Computed values

[HSE06] substitutional F on the O site in amorphous Ga-Zn-O (Ga:Zn = 1:5) (remark: a learned potential made the glass; not checked against measurements): standard deviation over sites of the reaction energy for filling the O vacancy from ½F₂ (charge 0 when empty, +1 when filled, Fermi level at the CBM) = 0.34 eV
[HSE06 (relaxed in HSE06)] single Cl-for-O substitution in an amorphous oxide with cation composition In:Ga:Zn = 1:1:2 (remark: a learned potential made the glass; not checked against measurements): standard deviation over sites of the reaction energy for filling the O vacancy from ½Cl₂ (charge +2 when empty, +1 when filled, Fermi level at the CBM) = 0.81 eV
[HSE06] single F-for-O substitution in an amorphous oxide with cation composition In:Ga:Zn = 1:3:6 (remark: a learned potential made the glass; not checked against measurements): standard deviation over sites of the reaction energy for filling the O vacancy from ½F₂ (charge 0 when empty, +1 when filled, Fermi level at the CBM) = 0.37 eV
[HISS] substitutional N on the O site in amorphous Ga-Zn-O (Ga:Zn = 5:1) (remark: a learned potential made the glass; not checked against measurements, and a related check on crystals missed): standard deviation over sites of the reaction energy for filling the O vacancy from ½N₂ (charge 0 when empty, -1 when filled, Fermi level at the CBM) = 0.45 eV